Computed values

When Pd1 Ti2 (space group No. 129) is calculated with vdW-DF-cx, the E_f is -0.3 eV per atom.

We ran SOGGA on cubic perovskite SrFeO3 (space group No. 221) and found that its V/N is 11 Å³ per atom.

When F2 Nb1 O8 Ta1 Zr2 (space group No. 3) (+0.75% biaxial strain in the (001) plane) is calculated with DFT (PBEsol), the strain energy per atom is 1.450 meV atom⁻¹ and the average in-plane stress (σxx + σyy)/2 (tensile > 0) is 2.325 GPa.

When NbVF6 (space group I4/mmm) is calculated with DFT (PBEsol), the unit-cell edge length a is 5.642 angstrom, the unit-cell edge length c is 7.915 angstrom, the calculated density is 3.398 g cm⁻³, the mean distance to the closest neighbouring atom is 1.980 angstrom, the minimum distance from F to its nearest neighbors is 1.972 angstrom and the largest F–ligand distance in the first coordination shell is 2.005 angstrom.

When NaLiNb2O4 (space group P-3m1) (1 + 1 superlattice) is calculated with RPA@r²SCAN (remark: doubtful: it includes the strain energy of another functional's geometry), the E_f is -2.5 eV per atom.

We ran DFT (PBEsol) on Hf1 Mo1 Nb4 (space group No. 38) and found that its DOS within ~0.4 eV of EF is 1.190 states/eV per atom, its G_Hill is 40.94 GPa, its polycrystalline Young's modulus (Hill) is 113.9 GPa, its ω_max(Γ) of the simulation cell is 219.1 cm-1, its E_mix (ref. Hf5Mo and Nb5Mo, both Cmmm) is 34.72 meV atom⁻¹ and its polycrystalline Poisson's ratio ν (Hill average) is 0.391.

When Mg2La2CuAgP4 (space group Cm) is calculated with DFT (LDA), the theoretical minimum direct band gap is 0.562 eV.

When 1T-HfSe2 is calculated with r²SCAN+D3(BJ), the unit-cell edge length a is 3.752 angstrom, the unit-cell edge length c is 6.206 angstrom, the calculated density is 7.383 g cm⁻³, the mean distance to the closest neighbouring atom is 2.667 angstrom and the average distance from Se to its 3 nearest neighbors is 2.667 angstrom. Experiment gives it a = 3.742, c = 6.16 Å and a density of 7.46 g/cm³.